{"compound": "Ca2AsN3", "space_group": "C2/m", "method": "r2SCAN+rVV10", "average volume per atom [Å³/atom]": 12.2}
{"compound": "Pb2MgOsO6", "space_group": "I4/m", "method": "r2SCAN", "mass per unit volume [g/cm3]": 9.66, "formation energy ΔEcp relative to the most competing phases [meV atom⁻¹]": -6, "cohesive energy of the solid [eV per atom]": 4.82, "density of states at the Fermi level [per eV per atom]": 0.33}
{"compound": "NiSe3I2", "space_group": "P-1", "method": "HSE06", "computed direct gap Eg^dir [eV]": 1.60}
{"compound": "Li2CoSiO4", "space_group": "P1", "method": "r2SCAN+U", "mass per unit volume [g/cm3]": 3.35, "formation energy ΔEcp relative to the most competing phases [meV atom⁻¹]": 17}